{"compound": "(10-11)-oriented Ta6Zn7 surface", "space_group": "R-3m, rhombohedral", "system": "4.3 Å film", "method": "r2SCAN meta-GGA", "surface energy [J/m^2]": 2.43}
{"compound": "ZrNi5As", "space_group": "P4/mmm, tetragonal", "method": "r2SCAN meta-GGA", "DOS within ~0.4 eV of E_F [states/eV per atom]": 0.417}
{"compound": "PdPt3Cu4", "space_group": "Im-3m, cubic", "method": "r2SCAN meta-GGA", "formation energy referenced to the Pm-3m phases of PdCu and PtCu [meV/atom]": -9.565}
{"compound": "Ti2TaNbN4", "space_group": "I4/mmm", "method": "r2SCAN meta-GGA", "DOS within ~0.2 eV of E_F [states/eV per atom]": 0.453}
{"compound": "MgHg2STe2", "space_group": "P1", "method": "HSE06 hybrid DFT", "bulk modulus K [GPa]": 44}
{"compound": "Ca3Pd2Au7", "space_group": "C2/m, monoclinic", "method": "DFT (PBEsol)", "remark": "doubtful: it relaxed to a cell whose proportions differ from the given one's by over 8%", "bulk modulus K [GPa]": 112}
{"compound": "Zr5Si2As", "space_group": "Fmmm, orthorhombic", "system": "N_{i}^{×}, 32-atom cell", "method": "HSE06 hybrid DFT", "DOS within ~0.4 eV of E_F [states/eV per atom]": 0.539}
{"compound": "Ni5AuAgIn5", "space_group": "Cm", "system": "Pt substituting for Ni (site 1 of 3), 1 in 15", "method": "DFT (PBEsol)", "ΔE_sub [eV]": -0.53}
{"compound": "TiPtAl", "space_group": "P6_3/mmc, hexagonal", "system": "Al_{Ti}^{×}, 36-atom cell, from the pure elements", "method": "OFR2", "remark": "doubtful: it includes the strain energy of another functional's geometry", "formation energy E_f [eV]": 0.52}
{"compound": "(1 0 0)-oriented MgZn2S2Se surface", "space_group": "Imm2, orthorhombic", "system": "11.7 Å film", "method": "SOGGA", "surface energy [J/m^2]": 0.48}
{"compound": "ThNF", "space_group": "R-3m", "system": "(10-10) surface, 6.9 Å film", "method": "DFT (PBEsol)", "surface energy [J/m^2]": 1.52}
{"compound": "Mo4S7Te", "space_group": "Cm, monoclinic", "method": "r²SCAN+D3(BJ)", "a-axis length [angstrom]": 26.03, "lattice constant b [angstrom]": 3.210, "c [angstrom]": 5.547}
{"compound": "CaPdAg", "space_group": "Imma, orthorhombic", "method": "PET-OMat-S (machine-learned potential)", "polycrystalline shear modulus in the Voigt-Reuss-Hill approximation [GPa]": 28.34, "aggregate Young's modulus Y (VRH) [GPa]": 75.45, "Poisson's ratio (Hill)": 0.331, "speed of sound (longitudinal, polycrystalline) [km/s]": 4.068, "v_t (polycrystal) [km/s]": 2.045, "θ_D^el [K]": 248.4}
{"compound": "L12 Fe3Pt", "system": "Li_{Fe}, 1 in 24", "method": "DFT (PBEsol)", "DOS within ~0.4 eV of E_F [states/eV per atom]": 1.204, "DOS spin polarization near E_F [%]": -26.81, "total spin moment m_s of the cell [μ_B]": 61.93, "largest single-site spin moment (m_max) [μ_B]": 2.683}
{"compound": "Y2S3", "space_group": "Pnma", "system": "(010) surface, 7.7 Å film", "method": "DFT-LDA", "valence band maximum below the vacuum level [eV]": 6.16}
{"compound": "SrAuSi", "space_group": "P6_3/mmc, hexagonal", "system": "V_{Au}^{×}, 24-atom cell", "method": "HSE06 hybrid DFT", "DOS within ~0.4 eV of E_F [states/eV per atom]": 0.525}